Relaxed structures from a DFT study of interstitial O near the interface of amorphous SiO2 on amorphous InGaZnO4

They can include metastable forms and reference structures, such as a clean host or a free molecule. Learned potentials proposed many of the starting structures, and made any amorphous part.

A periodic cell (Ga20In20O151Si35Zn20, charge +1, net moment 1 μB), relaxed in r2SCAN:
246
Lattice="11 0 0 0 11 0 0 0 26.3236" pbc="T T T"
Si 9.32 10.078 0.114
O 4.729 10.265 0.128
O 7.627 9.958 0.189
O 6.723 1.879 0.395
O 9.765 0.546 0.468
O 1.57 7.454 0.51
Zn 8.838 2.142 0.611
O 4.65 3.737 0.569
Zn 0.468 5.776 0.572
Ga 6.28 0.147 0.729
O 2.165 2.485 0.738
O 2.061 10.39 0.814
In 5.425 5.779 0.92
O 9.565 6.01 1
O 6.66 7.452 1.164
O 10.016 9.032 1.172
In 8.652 7.564 1.898
Ga 0.943 8.743 1.863
Zn 3.02 3.875 1.965
In 1.889 0.997 2.197
O 9.068 3.246 2.177
O 1.089 4.737 2.189
O 6.066 10.808 2.502
O 4.324 5.414 2.674
Zn 4.625 9.397 2.668
O 2.732 8.467 2.817
Ga 10.709 3.631 2.857
O 10.989 7.493 3.068
O 0.739 10.257 3.149
O 6.024 2.865 3.171
O 0.478 2.045 3.348
O 3.511 10.948 3.317
O 3.163 2.558 3.447
Zn 7.877 2.503 3.458
Zn 3.696 7.008 3.727
O 8.18 8.564 3.665
Ga 5.582 4.536 3.78
O 7.041 5.662 3.907
Zn 0.841 5.932 3.87
Zn 7.422 10.307 3.853
In 5.037 1.228 3.997
Ga 2.262 9.838 4.136
O 8.572 0.851 4.225
O 5.153 8.253 4.247
O 10.388 4.557 4.497
In 10.655 0.634 4.657
In 9.99 8.205 4.758
O 2.445 6.158 4.926
Zn 6.853 7.44 4.858
Ga 2.557 2.235 5.161
O 6.19 10.926 5.28
O 1.753 0.591 5.412
O 4.795 4.614 5.444
In 8.431 4.976 5.36
O 7.318 3.197 5.584
O 2.669 9.035 5.702
O 10.547 9.871 5.76
O 4.255 1.907 5.913
O 8.626 6.99 5.857
Zn 5.046 9.348 5.949
O 0.216 7.034 6.083
In 7.926 1.258 6.326
O 10.11 1.901 6.305
O 1.885 3.581 6.307
Zn 10.878 3.691 6.307
Ga 3.186 5.014 6.273
Ga 1.916 7.548 6.497
Ga 5.676 3.555 6.725
O 6.242 7.988 6.927
In 2.024 10.518 7.25
O 9.465 4.813 7.303
O 3.037 6.417 7.441
Ga 10.009 6.68 7.471
O 8.171 10.576 7.528
Ga 4.531 1.004 7.633
O 6.163 1.873 7.587
Zn 10.044 9.873 7.626
O 4.262 10.183 7.553
O 6.613 4.961 7.665
O 4.035 3.938 7.88
Ga 7.532 8.879 7.88
O 1.583 8.649 8.159
O 2.773 1.297 8.255
Zn 10.381 1.698 8.314
Zn 5.684 6.65 8.331
O 9.229 8.17 8.288
Ga 2.4 3.089 8.396
O 0.332 0.032 8.452
O 8.52 2.268 8.486
Ga 7.995 4.075 8.577
O 0.571 3.284 8.781
O 0.371 6.22 8.759
Ga 6.856 1.49 9.368
In 2.304 7.015 9.388
O 4.385 7.669 9.463
Ga 10.799 4.747 9.638
O 6.87 9.121 9.6
O 5.078 0.742 9.656
In 4.789 9.649 9.717
Zn 4.844 4.165 9.785
O 6.622 3.329 9.906
Zn 0.924 9.659 9.934
O 8.963 4.861 9.979
O 3.133 3.109 10.216
O 6.311 6.151 10.421
O 3.5 5.621 10.568
O 2.824 10.134 10.636
O 7.715 0.751 10.845
In 3.1 1.149 10.785
In 8.411 9.682 10.858
O 10.374 10.382 10.892
O 1.391 8.044 11.089
Ga 7.95 5.899 11.21
O 0.517 5.056 11.332
Ga 4.8 6.807 11.278
Zn 2.337 4.339 11.473
O 9.829 2.509 11.688
In 7.791 2.741 11.697
O 9.011 7.333 11.664
Ga 10.728 0.897 11.909
O 4.764 8.576 12.008
O 1.389 1.666 12.057
O 5.846 2.492 12.386
In 0.155 7.002 12.39
Zn 10.482 3.998 12.615
O 7.634 4.668 12.566
In 2.706 9.038 12.679
O 3.758 0.862 12.797
O 7.55 9.489 12.754
O 4.616 5.841 13.064
O 9.914 0.091 13.423
Si 5.146 1.441 13.425
O 2.554 4.278 13.389
O 2.2 6.954 13.408
Zn 8.491 7.939 13.533
Ga 5.753 9.197 13.53
Zn 7.945 0.228 13.581
O 10.203 5.572 13.681
O 6.003 0.128 13.807
In 5.883 4.222 13.782
O 10.359 8.436 13.793
O 1.338 10.165 13.764
Si 3.162 5.733 13.88
In 2.453 2.168 13.97
O 8.05 2.116 14.141
O 0.391 3.098 14.208
Si 10.818 9.938 14.212
O 6.656 7.739 14.365
O 4.671 2.528 14.538
O 4.064 9.204 14.492
O 10.707 2.113 14.772
Si 9.745 5.501 15.232
Si 9.076 2.502 15.296
O 6.383 5.229 15.439
O 3.453 5.655 15.474
O 8.629 6.657 15.479
O 9.084 4.06 15.587
Si 6.969 6.691 15.591
O 10.328 10.191 15.756
O 2.106 1.943 15.919
Si 3.981 9.607 16.082
O 0.036 5.668 16.155
O 5.303 10.483 16.346
O 2.677 10.444 16.513
O 9.246 1.554 16.567
O 7.803 10.52 16.638
Si 9.361 10.933 16.816
O 4.386 3.682 16.988
Si 3.588 5.072 16.993
O 6.557 7.341 17.003
Si 2.426 0.948 17.113
O 4.102 8.333 17.056
Si 6.422 0.096 17.304
O 6.245 1.715 17.308
O 2.088 4.889 17.594
Si 0.576 5.452 17.656
Si 4.917 2.475 17.905
Si 5.188 7.447 17.865
O 3.732 1.376 17.998
O 4.441 6.026 17.994
O 1.179 0.937 18.138
O 0.539 6.929 18.317
O 9.899 10.664 18.301
O 10.606 4.446 18.483
O 6.328 10.592 18.834
Si 10.925 0.655 19.089
O 5.674 8.076 19.284
O 10.061 1.994 19.37
O 5.329 3.057 19.365
O 2.562 8.031 19.652
Si 10.357 3.515 19.791
Si 1.103 7.331 19.764
Si 5.785 9.569 19.95
O 3.139 4.05 20.41
O 4.266 9.895 20.413
O 0.116 8.369 20.514
O 0.422 10.991 20.461
Si 4.714 3.818 20.64
O 1.261 5.979 20.624
O 0.69 3.447 20.692
O 9.139 4.094 20.712
O 5.336 5.301 20.873
Si 3.291 8.723 20.932
Si 1.78 4.537 21.108
O 6.671 9.692 21.287
Si 0.604 9.673 21.362
O 4.048 7.551 21.766
O 2.141 9.428 21.818
O 4.952 2.953 21.984
Si 5.048 6.327 22.092
Si 8.825 3.929 22.292
O 7.53 3 22.525
O 6.491 6.927 22.453
O 1.952 4.65 22.702
O 10.773 9.85 22.709
Si 6.7 10.319 22.8
O 6.04 0.795 22.863
O 8.909 8.009 22.865
Si 6.093 2.394 22.979
O 10.16 3.375 23.014
O 8.548 5.369 23.05
O 8.277 10.564 23.125
Si 7.869 6.847 23.247
O 4.414 5.474 23.345
Si 9.406 9.461 23.424
Si 2.951 5.002 23.905
O 6.021 9.345 23.875
O 5.76 2.857 24.502
Si 10.577 3.398 24.585
O 2.394 6.301 24.717
O 0.742 2.307 24.833
O 2.982 3.646 24.805
O 7.598 6.903 24.856
O 9.697 9.425 25.004
O 2.845 9.049 25.081
O 2.993 0.879 25.152
O 10.918 4.89 25.177
O 9.139 3.138 25.334
Si 2.249 2.328 25.442
In 8.722 5.235 25.643
Si 2.772 7.534 25.701
In 6.197 8.424 25.656
Si 3.142 10.431 25.917
Si 5.944 3.192 26.074
O 4.325 7.25 26.187
O 6.882 4.526 26.296

A periodic cell (Ga20In20O151Si35Zn20, charge +1, net moment 1 μB), relaxed in r2SCAN:
246
Lattice="11 0 0 0 11 0 0 0 26.3236" pbc="T T T"
Si 9.317 10.084 0.114
O 4.723 10.269 0.132
O 7.623 9.963 0.188
O 6.718 1.884 0.395
O 9.761 0.551 0.473
O 1.567 7.458 0.51
Zn 8.833 2.147 0.614
O 4.646 3.742 0.571
Zn 0.464 5.78 0.573
Ga 6.276 0.152 0.73
O 2.16 2.489 0.739
O 2.055 10.394 0.814
In 5.421 5.784 0.921
O 9.561 6.014 1.002
O 6.655 7.458 1.165
O 10.013 9.036 1.17
In 8.648 7.569 1.898
Ga 0.939 8.748 1.863
Zn 3.016 3.88 1.965
In 1.884 1.002 2.197
O 9.063 3.252 2.179
O 1.086 4.742 2.19
O 6.063 10.813 2.502
O 4.321 5.42 2.675
Zn 4.622 9.403 2.667
O 2.728 8.473 2.817
Ga 10.705 3.637 2.858
O 10.986 7.498 3.068
O 0.735 10.261 3.15
O 6.02 2.87 3.172
O 0.474 2.05 3.348
O 3.507 10.953 3.317
O 3.159 2.564 3.447
Zn 7.873 2.509 3.46
Zn 3.693 7.014 3.728
O 8.176 8.57 3.666
Ga 5.578 4.542 3.78
O 7.037 5.668 3.907
Zn 0.837 5.937 3.87
Zn 7.418 10.313 3.853
In 5.033 1.233 3.997
Ga 2.258 9.843 4.136
O 8.568 0.856 4.226
O 5.149 8.259 4.247
O 10.384 4.563 4.498
In 10.652 0.639 4.658
In 9.986 8.211 4.758
O 2.441 6.164 4.927
Zn 6.849 7.446 4.858
Ga 2.554 2.241 5.162
O 6.186 10.932 5.281
O 1.749 0.597 5.412
O 4.792 4.62 5.445
In 8.427 4.983 5.361
O 7.315 3.203 5.584
O 2.666 9.041 5.702
O 10.543 9.876 5.761
O 4.251 1.913 5.913
O 8.622 6.997 5.857
Zn 5.042 9.353 5.948
O 0.212 7.04 6.083
In 7.922 1.264 6.327
O 10.107 1.907 6.306
O 1.882 3.587 6.307
Zn 10.874 3.697 6.308
Ga 3.183 5.02 6.273
Ga 1.913 7.553 6.497
Ga 5.673 3.561 6.725
O 6.238 7.994 6.926
In 2.021 10.524 7.25
O 9.461 4.819 7.303
O 3.033 6.423 7.441
Ga 10.005 6.686 7.472
O 8.168 10.581 7.527
Ga 4.527 1.01 7.632
O 6.159 1.879 7.587
Zn 10.041 9.879 7.626
O 4.259 10.189 7.553
O 6.61 4.967 7.664
O 4.032 3.944 7.88
Ga 7.528 8.884 7.879
O 1.579 8.655 8.159
O 2.769 1.303 8.255
Zn 10.377 1.704 8.314
Zn 5.681 6.656 8.331
O 9.225 8.175 8.288
Ga 2.397 3.095 8.395
O 0.329 0.038 8.451
O 8.517 2.274 8.486
Ga 7.991 4.081 8.577
O 0.567 3.29 8.781
O 0.367 6.226 8.76
Ga 6.853 1.496 9.369
In 2.3 7.021 9.389
O 4.381 7.675 9.463
Ga 10.795 4.753 9.639
O 6.866 9.127 9.6
O 5.075 0.748 9.656
In 4.786 9.655 9.717
Zn 4.841 4.171 9.785
O 6.618 3.335 9.906
Zn 0.92 9.665 9.934
O 8.959 4.867 9.979
O 3.129 3.115 10.216
O 6.307 6.158 10.421
O 3.496 5.627 10.567
O 2.82 10.14 10.636
O 7.712 0.758 10.846
In 3.096 1.155 10.784
In 8.408 9.687 10.857
O 10.37 10.388 10.891
O 1.387 8.05 11.09
Ga 7.946 5.905 11.21
O 0.513 5.062 11.332
Ga 4.796 6.813 11.278
Zn 2.333 4.345 11.473
O 9.826 2.515 11.687
In 7.788 2.749 11.697
O 9.007 7.34 11.664
Ga 10.724 0.903 11.907
O 4.759 8.582 12.009
O 1.386 1.672 12.056
O 5.843 2.499 12.385
In 0.151 7.008 12.391
Zn 10.481 4.003 12.616
O 7.629 4.675 12.565
In 2.701 9.044 12.68
O 3.755 0.868 12.796
O 7.545 9.495 12.753
O 4.611 5.847 13.064
O 9.911 0.098 13.422
Si 5.143 1.448 13.423
O 2.549 4.284 13.389
O 2.196 6.96 13.408
Zn 8.487 7.946 13.533
Ga 5.749 9.204 13.53
Zn 7.941 0.236 13.576
O 10.2 5.578 13.683
O 6 0.135 13.806
In 5.879 4.229 13.782
O 10.354 8.442 13.792
O 1.334 10.171 13.765
Si 3.157 5.739 13.88
In 2.449 2.174 13.969
O 8.047 2.122 14.14
O 0.387 3.101 14.209
Si 10.813 9.944 14.212
O 6.654 7.747 14.367
O 4.668 2.535 14.536
O 4.059 9.21 14.493
O 10.704 2.118 14.776
Si 9.74 5.506 15.233
Si 9.072 2.507 15.297
O 6.379 5.237 15.439
O 3.448 5.66 15.474
O 8.625 6.663 15.481
O 9.078 4.065 15.587
Si 6.965 6.699 15.592
O 10.32 10.197 15.755
O 2.108 1.954 15.918
Si 3.976 9.615 16.082
O 0.031 5.67 16.157
O 5.298 10.494 16.346
O 2.673 10.453 16.512
O 9.239 1.559 16.567
O 7.798 10.523 16.646
Si 9.355 10.937 16.817
O 4.385 3.688 16.989
Si 3.584 5.077 16.994
O 6.553 7.348 17.004
Si 2.423 0.957 17.111
O 4.098 8.342 17.058
Si 6.415 0.101 17.308
O 6.242 1.721 17.312
O 2.084 4.893 17.595
Si 0.572 5.453 17.658
Si 4.913 2.482 17.908
Si 5.183 7.454 17.866
O 3.728 1.384 18
O 4.436 6.033 17.994
O 1.173 0.949 18.132
O 0.532 6.93 18.32
O 9.898 10.668 18.301
O 10.604 4.444 18.484
O 6.314 10.598 18.837
Si 10.924 0.659 19.088
O 5.668 8.08 19.287
O 10.056 1.995 19.376
O 5.323 3.064 19.368
O 2.554 8.028 19.658
Si 10.355 3.516 19.794
Si 1.092 7.332 19.768
Si 5.775 9.573 19.953
O 3.136 4.068 20.411
O 4.255 9.895 20.419
O 0.106 8.374 20.514
O 0.431 10.993 20.455
Si 4.71 3.827 20.642
O 1.243 5.982 20.632
O 0.689 3.448 20.694
O 9.136 4.098 20.713
O 5.339 5.306 20.879
Si 3.283 8.72 20.938
Si 1.773 4.543 21.111
O 6.662 9.697 21.289
Si 0.599 9.677 21.361
O 4.042 7.55 21.77
O 2.132 9.423 21.824
O 4.943 2.958 21.985
Si 5.046 6.33 22.097
Si 8.819 3.934 22.293
O 7.522 3.008 22.526
O 6.486 6.935 22.461
O 1.947 4.653 22.705
O 10.762 9.864 22.703
Si 6.69 10.325 22.802
O 6.032 0.801 22.861
O 8.905 8.017 22.866
Si 6.085 2.4 22.979
O 10.153 3.379 23.016
O 8.544 5.376 23.049
O 8.266 10.569 23.129
Si 7.867 6.854 23.249
O 4.411 5.475 23.349
Si 9.4 9.47 23.424
Si 2.947 5.005 23.907
O 6.01 9.352 23.878
O 5.753 2.861 24.504
Si 10.571 3.401 24.587
O 2.391 6.305 24.718
O 0.737 2.311 24.834
O 2.977 3.649 24.808
O 7.599 6.91 24.859
O 9.696 9.435 25.003
O 2.841 9.054 25.082
O 2.988 0.883 25.154
O 10.913 4.894 25.178
O 9.134 3.142 25.336
Si 2.244 2.331 25.444
In 8.718 5.239 25.645
Si 2.768 7.538 25.702
In 6.193 8.428 25.657
Si 3.137 10.435 25.918
Si 5.939 3.196 26.074
O 4.321 7.254 26.187
O 6.876 4.531 26.295

A periodic cell (Ga20In20O151Si35Zn20, charge +1, net moment 1 μB), relaxed in r2SCAN:
246
Lattice="11 0 0 0 11 0 0 0 26.3236" pbc="T T T"
O 6.883 4.522 0.004
Si 9.323 10.07 0.122
O 4.728 10.259 0.129
O 7.629 9.953 0.189
O 6.72 1.871 0.408
O 9.769 0.538 0.476
O 1.565 7.449 0.519
Zn 8.832 2.13 0.617
O 4.646 3.736 0.585
Zn 0.471 5.767 0.579
Ga 6.278 0.136 0.733
O 2.161 2.485 0.738
O 2.059 10.394 0.812
In 5.42 5.779 0.938
O 9.57 5.994 1.024
O 6.677 7.438 1.158
O 10.014 9.021 1.18
In 8.663 7.552 1.923
Ga 0.93 8.73 1.879
Zn 3.009 3.868 1.971
In 1.875 0.994 2.194
O 9.048 3.223 2.189
O 1.075 4.723 2.199
O 6.063 10.794 2.503
O 4.307 5.407 2.682
Zn 4.609 9.389 2.658
O 2.706 8.459 2.823
Ga 10.689 3.617 2.863
O 10.965 7.484 3.089
O 0.726 10.252 3.146
O 6.012 2.852 3.174
O 3.502 10.937 3.306
O 0.463 2.033 3.354
O 3.152 2.544 3.444
Zn 7.863 2.479 3.478
Zn 3.672 7.001 3.729
O 8.175 8.547 3.689
Ga 5.557 4.518 3.788
O 7.017 5.642 3.917
Zn 0.817 5.912 3.875
Zn 7.398 10.283 3.87
In 5.025 1.213 3.992
Ga 2.249 9.841 4.14
O 8.558 0.82 4.243
O 5.137 8.239 4.225
O 10.358 4.545 4.498
In 10.644 0.605 4.656
In 9.976 8.177 4.798
O 2.419 6.155 4.932
Zn 6.828 7.42 4.856
Ga 2.546 2.225 5.161
O 6.153 10.903 5.282
O 1.757 0.57 5.395
O 4.764 4.597 5.45
In 8.399 4.956 5.375
O 7.294 3.16 5.591
O 2.677 9.021 5.697
O 10.614 9.835 5.777
O 4.254 1.912 5.911
O 8.602 6.971 5.88
Zn 5.007 9.328 5.939
O 0.205 7 6.123
In 7.915 1.231 6.348
O 10.115 1.861 6.311
O 1.859 3.57 6.281
Zn 10.861 3.659 6.294
Ga 3.151 4.986 6.274
Ga 1.916 7.533 6.486
Ga 5.629 3.505 6.718
O 6.194 7.942 6.897
In 1.978 10.495 7.238
O 9.449 4.772 7.293
O 3.057 6.407 7.43
Ga 10.003 6.629 7.51
O 8.176 10.489 7.455
Ga 4.487 0.977 7.633
O 6.125 1.824 7.604
O 6.577 4.92 7.643
Zn 10.041 9.811 7.631
O 4.242 10.155 7.568
Ga 7.505 8.812 7.841
O 3.998 3.912 7.907
O 2.734 1.268 8.202
O 1.575 8.625 8.156
Zn 10.362 1.662 8.322
Zn 5.587 6.601 8.272
O 9.202 8.122 8.308
O 8.485 2.219 8.444
Ga 2.391 3.038 8.452
Ga 7.965 4.03 8.549
O 0.303 10.986 8.485
O 0.558 3.235 8.787
O 0.347 6.157 8.813
Ga 6.8 1.479 9.383
In 2.281 6.979 9.367
O 4.356 7.639 9.47
O 6.822 9.101 9.55
O 5.025 0.728 9.703
Ga 10.767 4.66 9.672
In 4.741 9.63 9.708
Zn 4.833 4.143 9.819
O 6.614 3.308 9.902
O 8.929 4.843 9.93
Zn 0.943 9.697 9.979
O 3.123 3.061 10.259
O 6.238 6.061 10.413
O 3.436 5.595 10.589
O 7.687 0.73 10.822
In 8.38 9.68 10.761
O 2.838 10.157 10.757
O 10.336 10.345 10.932
In 3.177 1.157 10.999
O 1.407 8.034 11.053
Ga 7.903 5.847 11.153
Ga 4.76 6.764 11.276
O 0.468 4.961 11.374
O 9.783 2.518 11.546
Zn 2.321 4.292 11.519
O 8.957 7.294 11.561
In 7.746 2.711 11.725
Ga 10.62 0.902 11.894
O 1.305 1.612 12.041
O 4.746 8.531 12.007
In 0.122 6.939 12.231
O 5.765 2.552 12.36
O 7.67 4.67 12.572
Zn 10.468 3.911 12.72
In 2.694 8.937 12.714
O 7.544 9.535 12.681
O 3.646 1.186 13.086
O 4.596 5.761 13.067
O 2.192 6.886 13.382
Zn 8.469 7.973 13.373
O 9.988 0.102 13.536
O 2.468 4.211 13.453
Ga 5.736 9.275 13.46
Zn 7.924 0.226 13.553
Si 5.154 1.601 13.556
O 10.365 8.403 13.551
O 5.955 0.185 13.673
O 10.221 5.652 13.693
O 1.376 10.089 13.816
In 5.994 4.301 13.858
Si 3.14 5.66 13.881
In 1.959 2.132 14.018
O 8.264 2.044 14.1
O 10.872 2.787 14.248
Si 10.839 9.819 14.17
O 6.648 7.827 14.299
O 4.11 9.254 14.494
O 5.165 2.627 14.784
Si 9.582 2.199 15.01
Si 9.764 5.823 15.209
O 8.707 4.454 15.325
O 6.551 5.413 15.489
O 3.494 5.657 15.465
O 8.694 7.001 15.486
Si 7.024 6.935 15.599
O 10.312 9.711 15.722
O 2.147 2.167 15.997
O 9.211 3.486 16.133
Si 4.073 9.756 16.055
O 10.004 1.199 16.175
O 10.961 5.666 16.218
O 5.449 10.573 16.298
O 2.787 10.655 16.394
O 7.959 10.696 16.647
Si 9.58 10.739 16.731
Si 3.618 5.131 17.003
O 6.544 7.569 16.983
Si 2.515 1.095 17.118
O 4.493 3.797 17.073
O 4.104 8.537 17.112
Si 6.543 0.179 17.307
O 6.37 1.792 17.385
O 2.109 4.937 17.579
Si 0.593 5.473 17.697
Si 5.033 2.558 17.939
O 4.436 6.168 17.946
Si 5.173 7.591 17.868
O 3.839 1.469 17.989
O 1.327 0.952 18.198
O 10.088 10.575 18.242
O 0.57 6.962 18.332
O 10.647 4.471 18.535
O 6.395 10.598 18.81
Si 0.017 0.64 19.056
O 10.114 1.973 19.272
O 5.689 8.12 19.314
O 5.415 3.1 19.421
O 2.597 8.053 19.682
Si 10.382 3.476 19.788
Si 1.143 7.342 19.787
Si 5.817 9.623 19.954
O 3.151 4.01 20.395
O 4.294 9.949 20.411
O 0.43 0.005 20.47
O 1.302 5.96 20.6
O 0.158 8.368 20.554
O 0.701 3.419 20.712
Si 4.729 3.839 20.669
O 9.141 4.014 20.698
O 5.295 5.344 20.89
Si 3.324 8.775 20.949
Si 1.8 4.515 21.103
O 6.696 9.74 21.294
Si 0.628 9.695 21.38
O 4.074 7.615 21.804
O 2.171 9.484 21.828
O 4.955 2.984 22.021
Si 5.05 6.368 22.117
Si 8.834 3.917 22.287
O 7.533 3.007 22.549
O 6.508 6.943 22.458
O 1.982 4.654 22.693
O 10.789 9.868 22.723
Si 6.717 10.339 22.819
O 6.044 0.809 22.889
O 8.921 8.025 22.864
Si 6.096 2.408 23.006
O 10.165 3.372 23.021
O 8.574 5.382 22.992
O 8.293 10.582 23.147
Si 7.895 6.847 23.235
O 4.422 5.512 23.372
Si 9.421 9.472 23.434
Si 2.96 5.01 23.913
O 6.04 9.35 23.882
O 5.763 2.869 24.527
Si 10.575 3.397 24.592
O 2.386 6.3 24.728
O 0.745 2.31 24.834
O 2.987 3.65 24.807
O 7.623 6.885 24.846
O 9.709 9.418 25.013
O 2.842 9.046 25.087
O 2.997 0.881 25.152
O 10.913 4.891 25.182
O 9.139 3.135 25.343
Si 2.253 2.329 25.443
In 8.721 5.229 25.669
Si 2.769 7.533 25.712
In 6.213 8.41 25.655
Si 3.141 10.431 25.919
Si 5.944 3.191 26.099
O 4.324 7.25 26.198

A periodic cell (Ga20In20O151Si35Zn20, charge +1, net moment 1 μB), relaxed in r2SCAN:
246
Lattice="11 0 0 0 11 0 0 0 26.3236" pbc="T T T"
Si 9.312 10.09 0.123
O 4.745 10.287 0.077
O 7.62 9.975 0.205
O 6.724 1.895 0.396
O 9.767 0.559 0.461
O 1.559 7.476 0.507
Zn 8.839 2.157 0.603
O 4.649 3.746 0.561
Zn 0.453 5.793 0.579
Ga 6.272 0.165 0.733
O 2.162 2.507 0.733
O 2.085 10.419 0.81
In 5.411 5.793 0.904
O 9.547 6.029 0.989
O 6.64 7.468 1.156
O 10.006 9.045 1.182
In 8.629 7.577 1.892
Ga 0.929 8.742 1.878
Zn 3.007 3.89 1.965
In 1.884 1.01 2.192
O 9.057 3.25 2.178
O 1.071 4.747 2.193
O 6.043 10.811 2.501
O 4.311 5.424 2.663
Zn 4.612 9.401 2.694
O 2.72 8.475 2.825
Ga 10.697 3.634 2.86
O 10.976 7.493 3.072
O 0.73 10.264 3.14
O 6.009 2.868 3.169
O 0.469 2.047 3.35
O 3.497 10.955 3.329
O 3.148 2.566 3.442
Zn 7.862 2.502 3.452
Zn 3.679 7.01 3.729
O 8.162 8.57 3.665
Ga 5.565 4.541 3.772
O 7.025 5.663 3.903
Zn 0.818 5.93 3.885
Zn 7.402 10.312 3.857
In 5.024 1.234 4.001
Ga 2.243 9.852 4.146
O 8.554 0.853 4.226
O 5.139 8.249 4.264
O 10.372 4.549 4.504
In 10.636 0.635 4.655
In 9.969 8.205 4.759
O 2.429 6.159 4.927
Zn 6.84 7.44 4.863
Ga 2.534 2.236 5.154
O 6.171 10.929 5.284
O 1.733 0.59 5.413
O 4.776 4.615 5.438
In 8.414 4.971 5.355
O 7.295 3.195 5.587
O 2.648 9.037 5.706
O 8.604 6.987 5.85
O 10.552 9.866 5.757
O 4.232 1.911 5.91
Zn 5.034 9.347 5.964
O 0.196 7.027 6.078
In 7.906 1.259 6.337
O 10.092 1.886 6.315
O 1.864 3.582 6.299
Zn 10.852 3.678 6.325
Ga 3.169 5.015 6.272
Ga 1.896 7.547 6.496
Ga 5.654 3.553 6.718
O 6.228 7.993 6.952
O 9.435 4.81 7.3
In 1.987 10.512 7.256
O 3.025 6.421 7.439
Ga 9.991 6.672 7.47
O 8.162 10.562 7.511
Ga 4.496 1.006 7.63
O 6.128 1.873 7.593
Zn 10.027 9.856 7.617
O 4.24 10.183 7.561
O 6.579 4.955 7.674
O 4.005 3.93 7.871
Ga 7.518 8.88 7.91
O 2.735 1.29 8.24
O 1.553 8.642 8.158
Zn 10.34 1.68 8.336
Zn 5.67 6.654 8.343
O 9.213 8.157 8.289
Ga 2.367 3.081 8.376
O 0.295 0.014 8.479
O 8.482 2.268 8.476
Ga 7.967 4.075 8.583
O 0.358 6.203 8.748
O 0.538 3.273 8.757
Ga 6.808 1.515 9.379
In 2.284 7.011 9.384
O 4.363 7.683 9.473
Ga 10.778 4.732 9.627
O 6.859 9.149 9.629
O 5.032 0.756 9.665
In 4.765 9.664 9.72
Zn 4.823 4.157 9.762
O 6.599 3.342 9.927
O 8.948 4.857 9.974
Zn 0.88 9.645 9.954
O 3.097 3.096 10.2
O 6.316 6.184 10.42
O 3.515 5.611 10.542
O 2.778 10.143 10.644
O 7.666 0.769 10.838
In 3.061 1.154 10.803
In 8.374 9.75 10.904
O 10.364 10.379 10.968
O 1.368 8.017 11.087
Ga 7.941 5.878 11.219
O 0.529 5.032 11.305
Ga 4.796 6.814 11.268
Zn 2.358 4.349 11.458
O 9.834 2.472 11.605
In 7.803 2.724 11.736
O 9.009 7.286 11.712
Ga 10.717 0.886 11.996
O 4.749 8.582 12.014
O 1.354 1.752 12.155
O 5.839 2.49 12.408
In 0.132 6.949 12.392
Zn 10.652 3.858 12.594
O 7.605 4.66 12.572
In 2.686 9.018 12.671
O 3.745 0.843 12.784
O 7.556 9.504 12.816
O 4.577 5.821 13.048
Si 5.118 1.434 13.422
O 2.493 4.276 13.382
O 2.179 6.948 13.41
O 9.923 0.101 13.531
Zn 8.478 7.928 13.546
Ga 5.729 9.21 13.54
O 10.31 5.419 13.696
O 1.341 10.158 13.746
O 5.987 0.139 13.834
Zn 7.944 0.202 13.774
In 5.86 4.22 13.763
O 10.372 8.409 13.778
Si 3.132 5.725 13.877
In 2.445 2.183 13.996
O 8.092 2.139 14.124
Si 10.837 9.897 14.228
O 10.688 2.646 14.322
O 6.576 7.753 14.396
O 4.606 2.521 14.527
O 4.038 9.22 14.5
O 0.635 3.216 15.144
Si 9.185 2.581 15.203
Si 9.741 5.484 15.211
O 8.6 6.647 15.297
O 6.331 5.217 15.429
O 3.435 5.638 15.468
Si 6.95 6.668 15.558
O 9.025 4.098 15.671
O 10.391 10.08 15.796
O 2.068 1.608 15.871
Si 4.02 9.54 16.105
O 10.965 5.795 16.185
O 9.556 1.568 16.379
O 5.32 10.463 16.351
O 7.851 10.695 16.479
O 2.708 10.266 16.691
Si 9.441 10.978 16.741
O 4.279 3.634 16.98
Si 3.568 5.074 16.994
O 6.673 7.243 17.038
O 4.232 8.227 16.998
Si 2.419 0.79 17.194
Si 6.459 0.119 17.253
O 6.215 1.726 17.3
O 2.055 4.951 17.58
Si 0.545 5.529 17.658
Si 4.876 2.462 17.904
Si 5.284 7.37 17.869
O 3.721 1.331 18.012
O 4.49 5.967 17.994
O 1.185 0.86 18.223
O 0.542 6.998 18.333
O 9.832 10.73 18.276
O 10.581 4.524 18.489
O 6.466 10.538 18.759
Si 10.862 0.678 19.111
O 10.047 2.058 19.321
O 5.304 3.069 19.348
O 5.743 8.044 19.276
O 2.596 8.076 19.623
Si 10.335 3.571 19.777
Si 1.143 7.371 19.768
Si 5.87 9.558 19.896
O 4.344 9.922 20.314
O 3.12 4.014 20.414
O 0.261 0.029 20.522
O 0.166 8.396 20.545
Si 4.702 3.83 20.632
O 1.322 6.011 20.608
O 0.662 3.49 20.682
O 9.12 4.131 20.712
O 5.286 5.331 20.848
Si 3.337 8.797 20.878
Si 1.776 4.553 21.103
O 6.724 9.705 21.25
Si 0.621 9.716 21.381
O 4.067 7.627 21.745
O 2.199 9.571 21.728
O 4.973 2.971 21.973
Si 5.033 6.369 22.067
Si 8.827 3.958 22.297
O 6.495 6.929 22.42
O 7.541 3.023 22.533
O 1.936 4.667 22.698
O 6.083 0.804 22.83
O 10.856 9.797 22.778
Si 6.762 10.336 22.764
O 8.913 8.022 22.86
Si 6.107 2.403 22.971
O 10.166 3.406 23.01
O 8.547 5.392 23.064
O 8.345 10.587 23.066
Si 7.859 6.872 23.241
O 4.39 5.522 23.32
Si 9.438 9.462 23.427
O 6.102 9.355 23.843
Si 2.936 5.036 23.895
O 5.756 2.85 24.496
Si 10.579 3.422 24.583
O 2.377 6.335 24.705
O 0.746 2.333 24.825
O 2.981 3.683 24.801
O 7.576 6.926 24.847
O 9.669 9.424 25.014
O 2.997 0.911 25.14
O 2.836 9.077 25.071
O 10.916 4.914 25.177
O 9.141 3.156 25.328
Si 2.253 2.358 25.437
In 8.713 5.257 25.625
In 6.188 8.455 25.648
Si 2.758 7.562 25.695
Si 3.147 10.46 25.901
Si 5.942 3.202 26.065
O 4.313 7.272 26.174
O 6.873 4.543 26.274
